Simulation summary

According to PBEsol, a neutral Hg vacancy (V_{Hg}) (site 1 of 2) in Hg2ZnSe3 [P3m1] (24-atom cell, chemical potentials of the pure elements) has a defect formation energy of 1.83 eV.
At the PBEsol level, a neutral Sb interstitial in CaTlSbCl6 [P312] (27-atom cell, from the pure elements) shows a defect formation energy of 2.16 eV.
According to SCAN+rVV10, neutral Al on the Ag site (Al_{Ag}) (site 2 of 2) in Ag3ZnAl6 [P-3m1] (40-atom cell, chemical potentials of the pure elements) (remark: doubtful: it includes the strain energy of another functional's geometry) has a defect formation energy of 0.47 eV.
At the optB88-vdW level, a neutral Zn vacancy (site 2 of 3) in Ag6Zn6Sn [C2/m] (26-atom cell, from the pure elements) (remark: doubtful: it includes the strain energy of another functional's geometry) shows a defect formation energy of 0.21 eV.